DFT results

crystal; space group; system; theory; remark; result
MnCoFe2Al8; P4/mmm; superlattice period 1 + 1; DFT-r2SCAN; doubtful; "VRH shear modulus G 61.53 GPa; modulus of elasticity (Hill average) 150.3 GPa; elastic constant C11 91.22 GPa; elastic constant C12 81.57 GPa; elastic constant C13 79.12 GPa; elastic constant C33 186.1 GPa"
TiZnGa; P6_3/mmc; -; PET-MAD-S 1.6 (machine-learned potential); -; "VRH shear modulus G 63.85 GPa; modulus of elasticity (Hill average) 158.2 GPa; elastic constant C11 199.2 GPa; elastic constant C12 60.77 GPa; elastic constant C13 66.99 GPa; elastic constant C33 134.2 GPa"
RhPtAg; P2/c; superlattice period 2 + 2; MACE-MPA-0 (machine-learned potential); -; "VRH shear modulus G 63.04 GPa; modulus of elasticity (Hill average) 168.4 GPa; polycrystalline Poisson's ratio ν (Hill average) 0.336; longitudinal acoustic velocity (polycrystalline average) 4.234 km s⁻¹; isotropic aggregate V_S 2.104 km s⁻¹; Debye temperature derived from elastic moduli 280.3 K"
Co2CuSn; Amm2; -; PET-OMat-S (machine-learned potential); -; "VRH shear modulus G 51.79 GPa; modulus of elasticity (Hill average) 138.4 GPa; frequency of the highest optical mode at Γ in the computed cell 252.6 cm^-1; polycrystalline Poisson's ratio ν (Hill average) 0.337; longitudinal acoustic velocity (polycrystalline average) 4.737 km s⁻¹; isotropic aggregate V_S 2.352 km s⁻¹"